Simulation summary

zirconium(IV) silicate (ZrSiO₄) in I4₁/amd, Rh-on-Si substitution, dopant: Rh, 25%; rSCAN (remark: doubtful); calculated widest DOS gap near the Fermi level EF 0.818 eV [experimental value: undoped ZrSiO4 (body-centred tetragonal, I41/amd): band gap = 6.5 eV (approximate experimental value)]
FeSbSe in P21/c, (100) surface, 11.3 Å film; rev-vdW-DF2; E_vac − EF 4.76 eV